compound & space group & theory & remark & result \\
\hline
V2GaN & R-3m & DFT (r2SCAN) & - & first-neighbor distance r(V–N) 2.00 Å; first-neighbor distance r(V–Ga) 2.73 Å \\
FrEuW2O8 & C2/c & r2SCAN+U shifted to the HSE06 gap & - & zero-frequency electronic refractive index 2.07; ε∞ 4.27; optical constant n at 589 nm 2.15; long-wavelength birefringence 0.068; birefringence at 589 nm 0.096; direct-transition absorption onset at α = 1 × 10⁴ cm⁻¹ 2.80 eV \\
K2SnBi2 & C2/m & r2SCAN+rVV10 & - & first-neighbor distance r(Sn–Bi) 3.01 Å; first-neighbor distance r(K–Bi) 3.56 Å \\
Cs2TlCd2Cl7 & I4/mmm & r2SCAN+rVV10 & - & electron effective mass mn* (density of states) 0.58 m_e; effective density of states in the conduction band at 300 K 1.1e+19 cm^-3; E_CB2 − E_CB1 1.12 eV; effective mass of a hole (m*h) 2.0 m_e; valence-band density-of-states effective mass 10 m_e; effective density of states in the valence band at 300 K 8.2e+20 cm^-3 \\
LaPtBN & P4/nmm & DFT (r2SCAN) & - & plasma energy 4.53 eV; rms electron group velocity at EF 6.25 ×10⁵ m/s; resistivity–mean free path product (ρλ) 15.6 ×10⁻¹⁶ Ω m²; ħω_p,min 4.39 eV; ħω_p (max) 4.79 eV; product of resistivity and electron mean free path along the most favourable axis 14.4 ×10⁻¹⁶ Ω m² \\
lautarite calcium iodate & P21/c & DFT (r2SCAN) & - & VB1–VB2 splitting 0.00 eV \\
β-barium hexafluorozirconate & - & DFT (r2SCAN) & - & electron effective mass mn* (density of states) 10 m_e; effective density of states in the conduction band at 300 K 8.4e+20 cm^-3; E_CB2 − E_CB1 0.03 eV; effective mass of a hole (m*h) 3.4 m_e; valence-band density-of-states effective mass 5.9 m_e; effective density of states in the valence band at 300 K 3.6e+20 cm^-3 \\
Y3PbC & Pm-3m & DFT (r2SCAN) & - & shear modulus of elasticity 63.9 GPa; Young's modulus 153 GPa; ν 0.19; volumetric mass density 6.82 g/cm³; inverse volume compressibility 83.2 GPa; AU 0.05 \\
CuPd5Te8 & F-43m & r2SCAN+rVV10 & - & interband ε2 at 0.5 eV 92; interband ε2 at 0.75 eV 47; interband ε2 at 1 eV 25; interband ε2 at 1.25 eV 28; interband ε2 at 1.5 eV 25; interband ε2 at 2 eV 17 \\
Pt2CdSi & Pmmn & DFT (r2SCAN) & - & interband ε2 at 3 eV 11; interband ε2 at 5 eV 6.9 \\
Eu2FeSbO6 & C2/m & hybrid DFT (HSE06) & - & maximum absolute site-projected moment within Eu spheres 6.41 μB; maximum absolute site-projected moment within Fe spheres 3.57 μB \\
WMo2 & I4/mmm & DFT (r2SCAN) & - & average Bader volume per W atom 16.6 Å3; average Bader volume per Mo atom 15.3 Å3 \\
BiKrF7 & P21/c & hybrid DFT (HSE06) & - & theoretical min. direct gap 4.74 eV; theoretical Eg^SOC 4.72 eV; theoretical lowest direct energy gap with spin–orbit effects 4.72 eV \\
CaAlSi & I41md & DFT (r2SCAN) & - & plasma energy 4.01 eV; rms electron group velocity at EF 6.23 ×10⁵ m/s; resistivity–mean free path product (ρλ) 19.7 ×10⁻¹⁶ Ω m²; ħω_p,min 3.60 eV; ħω_p (max) 4.20 eV; product of resistivity and electron mean free path along the most favourable axis 18.5 ×10⁻¹⁶ Ω m² \\
CaMgAl & Amm2 & DFT (r2SCAN) & - & interband ε2 at 0.5 eV 97; interband ε2 at 0.75 eV 70; interband ε2 at 1 eV 48; interband ε2 at 1.25 eV 34; interband ε2 at 1.5 eV 24; interband ε2 at 2 eV 12 \\
Sr3Zn4 & Cmcm & DFT (r2SCAN) & - & E_f -0.20 eV/atom \\
Y2Au4Ga5 & Fmmm & DFT (r2SCAN) & - & interband ε2 at 0.5 eV 44; interband ε2 at 0.75 eV 49; interband ε2 at 1 eV 42; interband ε2 at 1.25 eV 42; interband ε2 at 1.5 eV 39; interband ε2 at 2 eV 28 \\
C11H12ClO4P & P-1 & r2SCAN+rVV10 shifted to the HSE06 gap & - & principal refractive index at 589 nm (axis inclined 11° to c) 1.56; RI at 589 nm (vibration direction 45° from a) 1.83; n(589 nm) at 44° from the b axis 1.98 \\
Zr2N & P42/mnm & DFT (r2SCAN) & metallic, and in good metals electrons carry most of the heat & electronic thermal conductivity from the Wiedemann–Franz law at 300 K 27 W/(m K); bulk/shear modulus ratio 2.57; vl 6.44 km s⁻¹; transverse speed of sound 3.26 km s⁻¹; average elastic wave velocity vm 3.65 km s⁻¹; Debye temperature TD 430 K; amorphous limit of the lattice thermal conductivity 1.1 W/(m K) \\
Ti4PdSi & P4/mcc & DFT (r2SCAN) & - & titanium 3d density of states at the Fermi energy per eV per titanium atom 0.78; palladium 4d density of states at the Fermi energy per eV per palladium atom 0.13; silicon 3p density of states at the Fermi energy per eV per silicon atom 0.085 \\
CuMnSb2Se5 & Cmc21 & r2SCAN+rVV10 & - & Cu local moment -0.08 μB; Mn local moment 4.00 μB \\
KLi4Ag3Cl12 & Im-3 & hybrid DFT (HSE06) & - & maximum absolute site-projected moment within Ag spheres 0.29 μB \\
Sc2Co2Ge & C2/c & DFT (r2SCAN) & - & mean atomic volume 15.7 Å^3/atom \\
CaMg3GeN4 & Cm & DFT (r2SCAN) & - & average Bader volume per Ca atom 12.8 Å3; average Bader volume per Mg atom 5.3 Å3; average Bader volume per Ge atom 9.6 Å3; average Bader volume per N atom 19.2 Å3 \\
YCuGa5 & P4/mmm & DFT (r2SCAN) & - & elastic constant C11 139 GPa; elastic constant C12 34.6 GPa; elastic constant C13 59.0 GPa; elastic constant C33 133 GPa; elastic constant C44 28.5 GPa; elastic constant C66 40.9 GPa \\
Li2CeYF8 & I-4 & r2SCAN+U & - & average Bader volume per Li atom 3.1 Å3; average Bader volume per Ce atom 16.7 Å3; average Bader volume per Y atom 11.7 Å3; average Bader volume per F atom 14.7 Å3 \\
SrIrPtGa2 & P4/nmm & DFT (r2SCAN) & - & colour parameter L* 80; a* value 3; CIELAB b* 3; metric chroma C*ab 4 \\
Sc5ZrIn6 & Immm & DFT (r2SCAN) & - & magnetization M 0.00 μ_B/atom \\
V6PdAl & Pm-3 & DFT (r2SCAN) & - & electric field gradient (EFG) Vzz at vanadium nuclei -1.39 ×10²¹ V/m²; electric field gradient asymmetry η at the vanadium nucleus 0.91; magnitude of the V quadrupole coupling constant 1.75 MHz; highest V NQR frequency 0.342 MHz; electric field gradient (EFG) Vzz at palladium nuclei 0.57 ×10²¹ V/m²; electric field gradient asymmetry η at the palladium nucleus 0.00 \\
Mn3Ge5 & P-4n2 & DFT (r2SCAN) & - & first-neighbor distance r(Mn–Ge) 2.44 Å \\
Ge3As2Se6 & R-3m & r2SCAN+rVV10 shifted to the HSE06 gap & - & n(E ⊥ c) at 589 nm 5.11; real part of the refractive index for E ∥ c at 589 nm 6.54 \\
Nb2CoPd & P4/mmm & DFT (r2SCAN) & - & elastic constant C11 286 GPa; elastic constant C12 124 GPa; elastic constant C13 153 GPa; elastic constant C33 308 GPa; elastic constant C44 102 GPa; elastic constant C66 28.1 GPa \\